Calculated properties

Compound & Space group & System & Theory & Calculated E_g^dir [eV] \\
\hline
Ru2TiGe & Fm-3m & - & r2SCAN & 0.40 \\
BaMn2As2 & I4/mmm & on the r2SCAN structure & G0W0@r²SCAN+U & 1.31 \\